Simulation summary

tetragonal Pb2HfZrO6 (I4/m) by MACE-MPA-0 (machine-learned potential) (remark: without LO-TO splitting) => highest optical phonon frequency at Γ 754 cm⁻¹
trigonal MnNiPI (P3m1) by PBE => DOS within ~0.2 eV of E_F 0.526 states/eV per atom, mean Fermi velocity ⟨v_F⟩ 2.989 10⁵ m/s, spin polarization near E_F 59.65 %, highest spin moment of any atom 3.410 μ_B
L11 PtCu (R-3m) by PBEsol => D_calc 15.94 g/cm³, average nearest-neighbor distance 2.636 Å, a 2.707 Å, unit cell dimension c 12.74 Å, shortest Pt–X distance (X any atom) 2.636 Å; vs measured: a = 2.7, c = 12.9 Å (L1_1 (rhombohedral, ordered)); PtCu (hongshiite, R-3m): density = 15.63 g/cm³
trigonal Ga2InP3 (P3m1), (0001) biaxial strain, ε = -2.25% by GW (G₀W₀@PBE) => calculated direct band gap 1.760 eV